| formula | case | method | remark | Ru-Cl separation at the saddle point (bond formed in the reaction) [angstrom] | Ru-Cl distance at the transition state, a bond that the reaction breaks, shorter of two [angstrom] | Ru-Cl interatomic distance at the saddle point, longer of two bonds the reaction breaks [angstrom] | lower bound on the barrier's imaginary frequency along the reaction coordinate at the transition state [cm-1] |
|---|---|---|---|---|---|---|---|
| Ru(10-10) + 6.5 Cl nm⁻² (terrace) | etch step *RuO2 + *Cl → RuO2Cl(g) (the Ru is an adatom, and takes Cl from the terrace), 0.92 nm² surface cell | r²SCAN+rVV10 | r2SCAN+rVV10's magnetism here may be an artefact | 2.36 | 3.21 | 4.49 | 82 |